{"compound": "silver tungstate (Ag2WO4)", "space_group": "#58", "method": "r²SCAN", "average Bader volume of Ag [Å^3]": 18.1, "average Bader volume of W [Å^3]": 9.1, "average Bader volume of O [Å^3]": 12.4}
{"compound": "Sc8Ag", "space_group": "I4/mmm", "method": "r²SCAN", "average Bader volume of Sc [Å^3]": 21.2, "average Bader volume of Ag [Å^3]": 35.9}
{"compound": "C10H16Cl4CoN6O2", "space_group": "#15", "method": "r²SCAN+rVV10", "average Bader volume of Co [Å^3]": 12.2, "average Bader volume of C [Å^3]": 8.0, "average Bader volume of O [Å^3]": 17.5, "average Bader volume of N [Å^3]": 13.3, "average Bader volume of H [Å^3]": 4.6, "average Bader volume of Cl [Å^3]": 31.3}
{"compound": "Sr2InGa", "space_group": "#123", "method": "r²SCAN", "average Bader volume of Sr [Å^3]": 21.7, "average Bader volume of In [Å^3]": 43.6, "average Bader volume of Ga [Å^3]": 40.1}
{"compound": "La3Tl2Sn5", "space_group": "#65", "method": "r²SCAN", "average Bader volume of La [Å^3]": 24.1, "average Bader volume of Tl [Å^3]": 29.3, "average Bader volume of Sn [Å^3]": 32.2}
{"compound": "PdCu4Ga", "space_group": "#164", "method": "r²SCAN", "average Bader volume of Pd [Å^3]": 15.9, "average Bader volume of Cu [Å^3]": 11.7, "average Bader volume of Ga [Å^3]": 12.5}
{"compound": "Cr2Pd8Ge", "space_group": "#71", "method": "r²SCAN", "average Bader volume of Cr [Å^3]": 10.9, "average Bader volume of Pd [Å^3]": 16.8, "average Bader volume of Ge [Å^3]": 12.0}
{"compound": "GdSeI", "space_group": "#59", "method": "r²SCAN+rVV10", "average Bader volume of Gd [Å^3]": 17.8, "average Bader volume of Se [Å^3]": 37.5, "average Bader volume of I [Å^3]": 51.7}
{"compound": "TiRuIr6", "space_group": "#123", "method": "r²SCAN", "average Bader volume of Ti [Å^3]": 8.3, "average Bader volume of Ru [Å^3]": 12.4, "average Bader volume of Ir [Å^3]": 15.5}
{"compound": "Ti3CuGa3", "space_group": "C2/m", "method": "r²SCAN", "average Bader volume of Ti [Å^3]": 12.2, "average Bader volume of Cu [Å^3]": 15.6, "average Bader volume of Ga [Å^3]": 18.5}
{"compound": "Sr3Au", "space_group": "#123", "method": "r²SCAN", "average Bader volume of Sr [Å^3]": 38.6, "average Bader volume of Au [Å^3]": 45.7}
{"compound": "Ba3LaTa2O9", "space_group": "#164", "method": "r²SCAN", "average Bader volume of Ba [Å^3]": 23.5, "average Bader volume of La [Å^3]": 17.6, "average Bader volume of Ta [Å^3]": 9.5, "average Bader volume of O [Å^3]": 14.0}